{"compound": "Si(100)-(2×1), with one H on each dimer atom, after adding 5.1 HF per nm²", "system": "one impact of a neutral 25 eV Ar atom, incident along the normal, aimed at a point 0.1 Å from the highest Si atom, on a line that passes 1.17 Å from H 1.0 Å above the top and 1.29 Å from H 0.5 Å above the top, slab at 0 K, depths below the host's highest atom, negative above it", "method": "r2SCAN molecular dynamics", "remark": "one trajectory, not a mean", "projectile–nearest-atom separation at 1.2 fs [Å]": 3.01, "projectile–nearest-atom separation at 7.1 fs [Å]": 2.45, "projectile–nearest-atom separation at 13.1 fs [Å]": 2.07, "projectile–nearest-atom separation at 19.1 fs [Å]": 1.91, "projectile–nearest-atom separation at 25.9 fs [Å]": 1.55, "projectile–nearest-atom separation at 27.2 fs [Å]": 1.56}